Calculated properties

When orthorhombic Bi2Mg4AsPO12 (space group Amm2) is calculated with HISS+SOC (remark: doubtful: it includes the strain energy of another functional's geometry), the mixing energy relative to Mg2BiPO6 and Mg2BiAsO6 in the Cmcm structure is 3.515 meV/atom.